First-principles data

Crystal & Symmetry & Case & Method & Remark & Result \\
\hline
0.25 ML O(fcc)/Ir(111)-(2×2) & - & adsorbed product of the step Pt(MeCp)Me3 → C9H15Pt* + H* (Pt(MeCp)Me3 dissociates at a C-H bond of the ring's methyl), surface coverage 0.98 nm⁻² & r2SCAN on r2SCAN+rVV10 geometries & the product may have lower forms & surface work function in the presence of the adsorbate 4.17 eV \\
gas-phase dissociative ionization e⁻ + Htfac → CF3C(OH)CHC(O)CH2⁺ (rearranged) + H + 2 e⁻ & - & parent molecule: trifluoroacetylacetone (enol) & B2GP-PLYP-D3(BJ)//ωB97X-D3(BJ) & this method's mean absolute error is over its lab check's limit & thermodynamic threshold (T = 0 K) 12.28 eV \\
dissociation of adsorbed SiO into adsorbed O and Si on Ru(10-15) & - & - & RPBE//rev-vdW-DF2 & not checked against measurements & reaction energy at infinite separation of the adsorbed species -0.27 eV \\
reaction CHC* → CH* + C* on Ni/Si-terminated NiSi(010) (axes b < a < c) & - & - & harmonic transition-state theory on optB88-vdW//rev-vdW-DF2 & the same calculation in rev-vdW-DF2 missed its lab check on barriers; the saddle has no imaginary mode on a rigid slab; the barrier may be too low, as DFT didn't follow the whole path & log10 k$_f$(200 °C) in s⁻¹ 4.2; log10 k$_f$(300 °C) in s⁻¹ 5.7; log10 k$_f$(400 °C) in s⁻¹ 6.8; common logarithm of the rate constant of the back reaction in s⁻¹ per site, at 300 °C and unit coverages 3.8 \\
adsorbed cyclic CH$_2$CH$_2$CH$_2$CH$_2$CH on the IrAl(110) surface exposing both Al and Ir & - & - & rev-vdW-DF2 & - & net adsorbate charge (Bader partitioning of the electron density) -0.19 e; adsorption-induced work function shift Δφ for a surface area of 1.02 nm² per adsorbate -0.40 eV; highest-frequency harmonic mode of the adsorbate 3007 cm^-1 \\
amorphous Al$_2$O$_3$ with a surface OH density of 7.2 nm⁻² & - & Al atom (bonded to 3 Cl, and to O of the surface) of intact adsorbed AlCl3, surface coverage 0.90 nm⁻² & PBEsol ΔSCF on r2SCAN+rVV10 geometries & its lab check passed, but had no case like this; one small patch, and a learned potential made the glass; the surface is metastable, as it has a lower form; a bond of the surface opens & Al 2p3/2 chemical shift referenced to the substrate's own Al 2p3/2 line 0.82 eV \\
aqueous cleavage of the Si-O bond of SiF3-OB(OH)3⁻ (a cluster model of borosilicate glass) by acid hydrolysis with H3O⁺ & - & associative attack at 1 molar etchant, with 3 more water molecules included explicitly & ωB97M-V/SMD//B3LYP-D4 & this method missed its lab check & ΔE$_{elec}$ of the adduct intermediate Int3 vs. separated reactants -79.6 kJ/mol; electronic energy change from the isolated reactants to the fourth TS (cleavage of the silicon–oxygen bond) -64.5 kJ/mol; electronic energy of the exit-channel complex relative to the separated-reactant asymptote -78.2 kJ/mol \\
otherwise clean Si(001)-2×1, strained by +3.0% in its plane & - & reaction SiH2Cl* → SiH2* + Cl* (decomposition of an adsorbed fragment; the group's Cl moves to a surface Si atom that is three or more bonds from its site, and its Si atom bonds to a surface Si atom that is two bonds from its site) at the two atoms of one dimer (Si-SiH2Cl and Si-Cl), 2.51 nm² cell & HSE06-D3(BJ)//r2SCAN+rVV10 & not checked against measurements; a bare dimer is flat rather than buckled in some state; on this stretched face a flat dimer may be lower & ΔE to the best-site product found -0.72 eV \\
r-TiO$_2$ (rutile phase) & - & (111) film at -3% biaxial strain, space group Cm, the ideal rutile cell's axes a ≤ b & DFT-LDA & the same calculation in PBEsol on the r2SCAN+rVV10 structure missed its lab check & ε$_∞$,aa 7.60; b-axis optical permittivity 7.60; electronic (ion-clamped) permittivity along c 8.70 \\
gas-phase reaction PEt3 → PEt2 + Et & - & - & a collision-limit estimate on ωB97M-V//PBE0-D3(BJ) & not checked against measurements & log10 of the upper limit to the high-pressure-limit rate constant (s⁻¹) at 200 °C -12.8; log10 of the upper limit to the high-pressure-limit rate constant (s⁻¹) at 300 °C -7.1; log10 of the upper limit to the high-pressure-limit rate constant (s⁻¹) at 400 °C -3.0 \\
low-density non-crystalline InGaZnO$_4$ (mass density 4.75 g/cm³) & - & O atom (bonded to 1 In, 1 Ga and 1 Zn; to 2 In and 1 Zn without the defect; 3.87 Å from the defect) at interstitial H (charge -1; as a hydroxyl; nearest metals Ga at 2.5 Å, Zn at 2.5 Å, Ga at 2.9 Å, Zn at 2.9 Å and Zn at 3.2 Å) & r2SCAN meta-GGA & not checked against measurements; a learned potential made the glass; metals trap two of the electrons, and in HSE06 such forms are almost never as stable as charge +1; includes a lasting rearrangement of the glass; without the cell's charged background, about 0.2 eV higher per unit of positive charge; with the core hole its sign may differ & initial-state ΔBE(O 1s) vs. the O mean in the defect-free film 0.15 eV; initial-state ΔBE(O 1s) vs. the same atom without the defect 0.26 eV \\
one Ga atom on a perfect GaSe monolayer without a substrate & - & relaxed adsorption geometry & r2SCAN+rVV10 & - & net Bader charge of Ga 0.45 e; Hirshfeld moment on Ga 0.28 μB; N↑ − N↓ 1 μB; shortest Ga-Se distance 2.86 Å \\
isolated Sb⁰–Au⁰ atom pair & - & lowest-energy state found, ratio of the interatomic potential to the unscreened nuclear repulsion & scalar-relativistic r2SCAN & not checked against measurements & screening function φ(0.9 Å) 0.00808; screening function φ(1 Å) 0.00570; screening function φ(1.1 Å) 0.00405; screening function φ(1.2 Å) 0.00287; screening function φ(1.3 Å) 0.00199; screening function φ(1.4 Å) 0.00136 \\
hydroxylated monoclinic HfO2(001), with 7.6 bridging OH per nm² & - & reaction O-H* + GaMe3 → O-GaMe2* + CH4 (first ligand exchange), computational cell spanning 1.06 nm^2 & HSE06-D3(BJ)//r2SCAN+rVV10 & not checked against measurements & adsorption energy E$_{ads}$ of the reactant (negative = exothermic) -1.25 eV; ΔE$_{rxn}$ (separated reactants → separated products) -1.29 eV; ΔE from infinitely separated reactants to infinitely separated products for the best of the sites tested -2.14 eV; ΔE$_{rxn}$ from separated reactants to products still adsorbed on the surface -1.49 eV; energy cost of releasing the product molecule from the surface into the gas phase 0.21 eV \\
wurtzite zinc(II) oxide & P6$_3$mc, #186 & N on the O site (NO), overall spin moment 2 μB when the defect charge is +1, 1 μB when it is 0 & DD-r2SCAN + one-dimensional multiphonon theory with HSE06 coupling & one charge is never the lowest (negative U); from an extrapolated curve; other routes probably dominate; depends on where the coupling is taken; such values missed their lab check badly, and real capture can be far faster & electron capture cross-section σ$_n$ at 300 K via direct multiphonon emission, defect charge q = +1 before capture 3.5e-20 cm² \\
OH-terminated amorphous SiO$_2$ (4.1 OH nm⁻²) & - & tetrakis(dimethylamido)hafnium adsorbed on a full inhibitor layer of trimethoxy(phenyl)silane (bound by SiPh(OMe)3 + H* → SiC8H11O2* + CH4O; 2.1 per nm²), less one molecule per cell,, 1.45 nm² periodic slab model & transition-state theory on r2SCAN+rVV10 & not checked against measurements; one patch of a glass that a learned potential made; the reference layer relaxed to a lower form; the slab has a lower form; with estimated vibrations & Arrhenius activation energy E$_a$,des for desorption of the intact molecule, T = 250 °C 0.90 eV; log10 of the pre-exponential factor for molecular desorption in s⁻¹ at 250 °C 19.1; log10 of the rate coefficient for molecular desorption in s⁻¹ at 150 °C 8.4; log10 of the rate coefficient for molecular desorption in s⁻¹ at 250 °C 10.4; log10 of the rate coefficient for molecular desorption in s⁻¹ at 350 °C 11.8 \\
amorphous In$_2$O$_3$ with one added Mo atom & - & q = +6 e, Fermi level in mid-gap, arithmetic mean over the global-minimum sites of the cells & DD-PBE0 on r2SCAN geometries & not checked against measurements; a learned potential made the glass & incorporation energy relative to an isolated Mo atom -13.44 eV \\
P_S in free-standing monolayer 1T-SnS$_2$ & - & - & r2SCAN+rVV10 & one charge is never the lowest in HSE06 (negative U); such values missed their lab check & ε(0/+) − E$_v$ 0.81 eV; E$_c$ − ε(0/+) 1.15 eV; (+1/0) transition level referenced to vacuum -6.31 eV; ε(-/0) − E$_v$ 1.02 eV; E$_c$ − ε(-/0) 0.94 eV; (0/-1) transition level referenced to vacuum -6.10 eV \\
rearranged, initially bare β-Si$_3$N$_4$(0001) with 2.7 N/nm² each replaced by 3 Cl & - & reaction N(surface) + 3 HCl(g) → 3 Cl(surface) + NH3(g), in-plane supercell area: 1.50 nm2 & rev-vdW-DF2//r2SCAN+rVV10 & not checked against measurements; a rebuilt layer, which a real surface needn't reach; its edge-sharing tetrahedra may be unusually reactive & integral reaction energy at this coverage, averaged from zero coverage -4.88 eV; mean energy of reaction for raising the coverage from 2.0 per nm² to this value 1.39 eV \\
gas-phase reaction LaCl3(C2H4) → LaCl3 + C2H4 & - & - & a collision-limit estimate on r2SCAN-D4//PBE0-D3(BJ) & not checked against measurements & log10 of the upper limit to the high-pressure-limit rate constant (s⁻¹) at 200 °C 9.5; log10 of the upper limit to the high-pressure-limit rate constant (s⁻¹) at 300 °C 10.7; log10 of the upper limit to the high-pressure-limit rate constant (s⁻¹) at 400 °C 11.5 \\
bare monoclinic ZrO2(-111) & - & F atom (bonded to 3 Zr of the surface) of reacted F2 (split into 2 × F (on Zr)), coverage 0.75 per nm² & HSE06 ΔSCF on r2SCAN+rVV10 geometries & not checked against measurements; other products may be lower & F 1s core-level shift with respect to F bound to another F in gaseous F$_2$ -6.41 eV \\
the reaction SiCl2SiCl3* → SiCl3* + SiCl2* on Si-terminated C49-TiSi2(021) (axes a < c < b) & - & - & r2SCAN+rVV10//rev-vdW-DF2 & not checked against measurements & reaction energy at infinite separation of the adsorbed species -0.71 eV \\
wurtzite-structure Al$_{0.75}$Sc$_{0.25}$N with 6.25% anion-site occupancy by oxygen and 2.08% charge-compensating metal-site vacancies & - & (0001) layer biaxially strained by +2%, one Al$_{35}$Sc$_{12}$N$_{45}$O$_3$ quasirandom cell, no configurational averaging & r2SCAN+rVV10 & - & average Bader charge of Al 2.50 e; average Bader charge of Sc 1.91 e; average Bader charge of N -2.34 e; average Bader charge of O -1.60 e \\
reaction Al(Me-amd)Cl2* → AlCl2* + Me-amd* on Al-terminated θ-CuAl2(001) & - & Me-amd: N,N'-dimethylacetamidinate & rev-vdW-DF2 & - & breaking Al-N bond distance at the TS 2.93 Å; modulus of the imaginary harmonic frequency of the transition structure on a rigid slab 63 cm^-1; transition-state net Bader charge of the adsorbate -1.63 e; ΔZPE‡ (forward) 0.01 eV \\